amorphous InGaZnO4 of low density (5.53 g/cm³), O atom (neighbours Ga at 1.86 Å (which has 4 O), In at 2.10 Å (4 O), In at 2.12 Å (5 O); 2.66 Å from the defect) at an O vacancy holding one H (charge 0; as H on metal; the missing O was bonded to 1 In, 1 Ga and 1 Zn; nearest metals Ga at 1.7 Å, Zn at 2.2 Å, In at 2.3 Å, Ga at 2.8 Å and Ga at 3.3 Å)
functional: r2SCAN meta-GGA
remark: a learned potential made the glass; it may ionize in a larger cell; this form is never the stable one in HSE06
net s spin on the atom (in its PAW sphere): 0.009 electrons
net p spin on the atom (in its PAW sphere): 0.056 electrons